r²SCAN + SOC gives Ga2MoO6 (P42/mnm) (remark: The undoped crystal's own electrons and holes change the coefficient by 10 μV/K or more up to 10¹⁸ per cm³ at 900 K, and the second set's often at heavier doping and lower temperature too. Those values hang on the gap, and on giving electrons and holes the same relaxation time. r2SCAN usually makes a gap too narrow. HSE06 gives these bands a gap of 2.00 eV) a n_i at 600 K of 6.1e+15 per cm³ and a n_i at 900 K of 3.1e+17 per cm³. r²SCAN + SOC gives BiGeTe3 (P-31m) (remark: The undoped crystal's own electrons and holes change the coefficient by 10 μV/K or more up to 10¹⁸ per cm³ at 300 K, up to 10¹⁹ at 600 K and up to 10²⁰ at 900 K, and the second set's often at heavier doping and lower temperature too. Those values, of which some even have their sign reversed, hang on the gap, and on giving electrons and holes the same relaxation time. r2SCAN usually makes a gap too narrow. HSE06 gives these bands a gap of 0.08 eV) a n_i at 300 K of 3.6e+17 per cm³, a n_i at 600 K of 3.4e+18 per cm³ and a n_i at 900 K of 1.3e+19 per cm³. r²SCAN + SOC predicts that BaYCuTeSe2 (Cmcm) (remark: The undoped crystal's own electrons and holes change the coefficient by 10 μV/K or more up to 10¹⁸ per cm³ at 900 K, and the second set's often at heavier doping and lower temperature too. Those values hang on the gap, and on giving electrons and holes the same relaxation time. r2SCAN usually makes a gap too narrow. HSE06 gives these bands a gap of 1.32 eV) has a n_i at 600 K of 6.8e+15 per cm³ and a n_i at 900 K of 2.6e+17 per cm³. r²SCAN + SOC predicts that NdN (Fm-3m) (remark: The undoped crystal's own electrons and holes change the coefficient by 10 μV/K or more up to 10¹⁹ per cm³ at 300 K, up to 10²⁰ at 600 K and up to 10²⁰ at 900 K, and the second set's often at heavier doping and lower temperature too. Those values, of which some even have their sign reversed, hang on the gap, and on giving electrons and holes the same relaxation time. r2SCAN usually makes a gap too narrow. In the DFT code and without spin-orbit coupling, HSE06 gives these bands a gap of 0.58 eV) has a n_i at 300 K of 1.6e+18 per cm³, a n_i at 600 K of 1.6e+19 per cm³ and a n_i at 900 K of 4.9e+19 per cm³. r²SCAN + SOC predicts that Hg2CdZnS4 (I-42m) (remark: The undoped crystal's own electrons and holes change the coefficient by 10 μV/K or more up to 10¹⁸ per cm³ at 900 K, and the second set's often at heavier doping and lower temperature too. Those values hang on the gap, and on giving electrons and holes the same relaxation time. r2SCAN usually makes a gap too narrow. HSE06 gives these bands a gap of 1.38 eV) has a n_i at 600 K of 1.3e+16 per cm³ and a n_i at 900 K of 3e+17 per cm³. r²SCAN + SOC gives CaIn2 (P63/mmc) (remark: The undoped crystal's own electrons and holes change the coefficient by 10 μV/K or more up to 10²⁰ per cm³ at 300 K, up to 10²¹ at 600 K and up to 10²¹ at 900 K, and the second set's often at heavier doping and lower temperature too. Those values, of which some even have their sign reversed, hang on the overlap, and on giving electrons and holes the same relaxation time. r2SCAN can close a real gap. HSE06 gives these bands no gap) a n_i at 300 K of 3.9e+20 per cm³, a n_i at 600 K of 4.2e+20 per cm³ and a n_i at 900 K of 4.6e+20 per cm³. r²SCAN + SOC predicts that YWB4 (Pbam) (remark: The undoped crystal's own electrons and holes change the coefficient by 10 μV/K or more up to 10¹⁸ per cm³ at 300 K, up to 10¹⁹ at 600 K and up to 10²⁰ at 900 K, and the second set's often at heavier doping and lower temperature too. Those values, of which some even have their sign reversed, hang on the gap, and on giving electrons and holes the same relaxation time. r2SCAN usually makes a gap too narrow. HSE06 gives these bands a gap of 0.44 eV) has a n_i at 300 K of 1.7e+17 per cm³, a n_i at 600 K of 9.8e+18 per cm³ and a n_i at 900 K of 5.7e+19 per cm³. r²SCAN + SOC gives SrIr2P2 (P3221) (remark: The undoped crystal's own electrons and holes change the coefficient by 10 μV/K or more up to 10¹⁸ per cm³ at 300 K, up to 10²⁰ at 600 K and up to 10²⁰ at 900 K, and the second set's often at heavier doping and lower temperature too. Those values, of which some even have their sign reversed, hang on the gap, and on giving electrons and holes the same relaxation time. r2SCAN usually makes a gap too narrow. HSE06 gives these bands a gap of 0.51 eV) a n_i at 300 K of 3.4e+17 per cm³, a n_i at 600 K of 1.9e+19 per cm³ and a n_i at 900 K of 9.6e+19 per cm³. r²SCAN + SOC predicts that MgIn2Se2S2 (R-3m) has a n_i at 900 K of 3.4e+15 per cm³. r²SCAN + SOC gives GaAlSb2 (I-42d) (remark: The undoped crystal's own electrons and holes change the coefficient by 10 μV/K or more up to 10¹⁸ per cm³ at 900 K, and the second set's often at heavier doping and lower temperature too. Those values hang on the gap, and on giving electrons and holes the same relaxation time. r2SCAN usually makes a gap too narrow. HSE06 gives these bands a gap of 1.23 eV) a n_i at 600 K of 5.1e+15 per cm³ and a n_i at 900 K of 2.2e+17 per cm³. r²SCAN + SOC predicts that HoB2C2 (P4/mbm) (remark: The undoped crystal's own electrons and holes change the coefficient by 10 μV/K or more up to 10²¹ per cm³ at 300 K, up to 10²¹ at 600 K and up to 10²¹ at 900 K, and the second set's often at heavier doping and lower temperature too. Those values, of which some even have their sign reversed, hang on the overlap, and on giving electrons and holes the same relaxation time. r2SCAN can close a real gap. In the DFT code and without spin-orbit coupling, HSE06 gives these bands no gap) has a n_i at 300 K of 3.5e+21 per cm³, a n_i at 600 K of 3.5e+21 per cm³ and a n_i at 900 K of 3.6e+21 per cm³. HSE06 + SOC gives gamma-manganese tetraphosphide a n_i at 900 K of 1.3e+16 per cm³. r²SCAN + SOC gives Cd7ZnTe8 (F-43m) (remark: The undoped crystal's own electrons and holes change the coefficient by 10 μV/K or more up to 10¹⁸ per cm³ at 900 K, and the second set's often at heavier doping and lower temperature too. Those values hang on the gap, and on giving electrons and holes the same relaxation time. r2SCAN usually makes a gap too narrow. HSE06 gives these bands a gap of 1.32 eV) a n_i at 600 K of 9.5e+14 per cm³ and a n_i at 900 K of 4.4e+16 per cm³. r²SCAN + SOC predicts that HgSnSe (P3m1) (remark: The undoped crystal's own electrons and holes change the coefficient by 10 μV/K or more up to 10²⁰ per cm³ at 300 K, up to 10²¹ at 600 K and up to 10²¹ at 900 K, and the second set's often at heavier doping and lower temperature too. Those values, of which some even have their sign reversed, hang on the overlap, and on giving electrons and holes the same relaxation time. r2SCAN can close a real gap. HSE06 gives these bands no gap) has a n_i at 300 K of 2.5e+20 per cm³, a n_i at 600 K of 3e+20 per cm³ and a n_i at 900 K of 3.7e+20 per cm³. r²SCAN + SOC gives orthorhombic PdS2 (Pbca) (remark: The undoped crystal's own electrons and holes change the coefficient by 10 μV/K or more up to 10¹⁹ per cm³ at 300 K, up to 10²⁰ at 600 K and up to 10²⁰ at 900 K, and the second set's often at heavier doping and lower temperature too. Those values, of which some even have their sign reversed, hang on the gap, and on giving electrons and holes the same relaxation time. r2SCAN usually makes a gap too narrow. HSE06 gives these bands a gap of 0.86 eV) a n_i at 300 K of 8.1e+18 per cm³, a n_i at 600 K of 4.8e+19 per cm³ and a n_i at 900 K of 1.2e+20 per cm³. r²SCAN + SOC predicts that stephanite (Ag5SbS4) (remark: The undoped crystal's own electrons and holes change the coefficient by 10 μV/K or more up to 10¹⁸ per cm³ at 900 K, and the second set's often at heavier doping and lower temperature too. Those values hang on the gap, and on giving electrons and holes the same relaxation time. r2SCAN usually makes a gap too narrow. HSE06 gives these bands a gap of 1.54 eV) has a n_i at 600 K of 4e+15 per cm³ and a n_i at 900 K of 2.2e+17 per cm³.